Compound; System; Theory; Remark; Result
CH4 on the clean W-terminated WC(0001) surface; non-dissociative adsorption, θ = 1.14 nm⁻²; r2SCAN+rVV10; -; "shortest bond from adsorbate H to surface W 2.62 Å; largest change in C-H bond length on adsorption 0.011 Å"
atomic H adsorbed on Si-terminated tetragonal WSi2(112) precovered with 6.4 I per nm²; 1.24 nm² cell; rev-vdW-DF2; the surface itself rearranges; shortest bond from adsorbate H to surface W 1.75 Å